DFT results

At the HSE06 level, an iron-for-aluminum substitution in α-Al2O3 in R-3c (charge -2, spin 3/2, about C3 symmetry, nucleus: O with 3 Al at 1.78 to 1.89 Å and 1 Fe at 2.29 Å, 2.29 Å from the atom with the most spin, mean of 3 alike) shows a p-projected spin magnetization within the atom's PAW sphere of 0.016 electrons. According to HSE06-D3(BJ)//r2SCAN+rVV10, H2 adsorbed on a full inhibitor layer of acetylacetone (enol) (bound by Hacac + OH* → C5H7O2* + H2O; 2.8 per nm²) on wurtzite-structure (B4) CoO(0001) with 5.7 bridging OH per nm², standing in for the native oxide of cobalt (1.40 nm² supercell) (remark: r2SCAN+rVV10 missed its lab check on layers' densities and losses) has an E_ads of the molecule (negative = bound) of -0.10 eV. According to r2SCAN-D4//PBE0-D3(BJ), the gas-phase reaction Fe(CO)4(SMe2) → Fe(CO)4 + Me2S (remark: this method missed its lab check; a ground state's spin is unsure) has a DH_298 (bond dissociation enthalpy) of 138.1 kJ/mol. At the optB88-vdW on rev-vdW-DF2 geometries level, an ordered monolayer of the thiol C18H38S (R-SH → RS* + ½ H2, R = octadecyl) on bare Ir(111) substrate (coverage 4.49 molecules nm⁻², 2 per surface cell) (remark: not checked against measurements; a thicker slab probably binds a little more strongly) shows a ΔE_rxn per molecule (vs uncoated surface + gas, negative if favourable) of -3.72 eV. At the ωB97M-V//ωB97X-D3(BJ) level, the gas-phase dissociative electron attachment e⁻ + B(CH2SiMe3)Cl2 → BCl2⁻ + CH2SiMe3 (remark: not checked against measurements) shows a thermochemical threshold Eth(0 K) of 3.31 eV. At the r2SCAN level, a Zn atom (with a share of the trapped electrons; neighbours O at 1.97, 1.98 and 2.09 Å; nearest metal In at 2.58 Å; 1.84 Å from the defect) at an O vacancy (charge 0; the missing O was bonded to 2 In and 2 Zn; nearest metals In at 1.7 Å, Zn at 1.8 Å, In at 2.4 Å, Ga at 3.0 Å and Zn at 3.5 Å) in non-crystalline InGaZnO4 (remark: not checked against measurements; a learned potential made the glass; includes a lasting rearrangement of the glass; with the core hole its sign may differ) shows a Zn 1s binding energy shift without final-state effects, relative to the Zn average in the defect-free film of 0.31 eV and an initial-state chemical shift of the Zn 1s XPS binding energy from the same atom's defect-free value of 0.42 eV. According to r2SCAN + T-matrix and Boltzmann transport, substitutional zirconium in diamond-cubic Ge in Fd-3m (1×10²⁰ cm⁻³ neutral defects, Zr displaced from the lattice site after relaxation) (remark: this method missed its lab check) has a phonon thermal conductivity degradation (T = 300 K) of 53 % and an additional thermal resistivity at room temperature of 18 m K/kW. According to scalar-relativistic ωB97M-V, the F + Mg system (two neutral atoms in free space) (lowest state found, E(AB) − E(A) − E(B)) (remark: not checked against measurements) has an interaction potential at an internuclear distance of 1.5 Å of -3.283 eV. At the LDA level, Ca-doped tetragonal (P42/nmc) Hf0.5Zr0.5O2 with Ca on 3.12% of cation sites and compensating vacancies on 1.56% of O sites (coherent with the (111) plane of the polar phase at 0% biaxial strain, in its own most stable orientation, one SQS supercell (Zr16Hf15CaO63)) (remark: the same calculation in r2SCAN+rVV10 missed its lab check) shows a ΔE relative to the polar Pca2_1 film of 22.1 meV per formula unit. At the r2SCAN+rVV10 level, single Au atom on freestanding 1T-PtSe2 monolayer with two Se vacancies at nearest sites on opposite faces (at the saddle point for penetration through the sheet) (remark: the spin state depends on the k-mesh) shows a Hirshfeld atomic spin moment, Au of 0.02 μ_B and a net spin moment of 1 μ_B. According to ωB97X-D3(BJ), the gas-phase addition MoO2Cl2 + H2 → MoH(O)(OH)Cl2 has a Hirshfeld charge of Mo in the first reactant of 0.89 e, a r_H–H (reacting bond, reactant 2) of 0.76 Å and a Mayer bond order of the reacting H–H bond in the second reactant of 1.00. According to PBE0-D3(BJ), gaseous AlMe3(thf) (thf: tetrahydrofuran) has a central-atom-to-ligand Al-C distance of 1.984 Å, a central-atom-to-ligand Al-O distance of 1.991 Å, an IAO charge on the central Al of 1.09 e and a q(Al) of the central atom from Bader analysis of 2.36 e. According to r2SCAN, Hf0.5Zr0.5O2 with the tetragonal P42/nmc structure (coherent with the (111) plane of the polar phase at 0% biaxial strain, in its own most stable orientation, one SQS supercell (Hf16Zr16O64)) (remark: the same calculation in r2SCAN+rVV10 missed its lab check) has a ΔE relative to the polar Pca2_1 film of 56.8 meV per formula unit. According to rev-vdW-DF2, CH3CH2CH3 adsorbed on the Al-terminated Al3Ti(110) surface (remark: this method missed its lab check) has an adsorption energy E_ads (negative = bound) of -0.27 eV and an E_f (vs. CH4(g), H2(g)) of 1.06 eV. According to r2SCAN+rVV10, a free-standing (111) film of 10 cation layers cut from monoclinic (P21/c) Hf0.5Zr0.5O2 (Hf and Zr in alternate planes, bare) (remark: not checked against measurements) has a surface formation energy (mean of both faces) of 1.64 J/m², an energy with respect to the bulk monoclinic (P21/c) phase of 251.3 meV per cation and a size of the vacuum-level shift from one face to the other of 0.05 eV. According to PBE0-D3(BJ), the gas-phase reaction CH2CCHCCH → CHCCHCCH + H (remark: not checked against measurements) has an enthalpy of reaction at 298 K of 347.3 kJ/mol and a ΔrS(298 K, 1 bar) of 114 J/(mol K).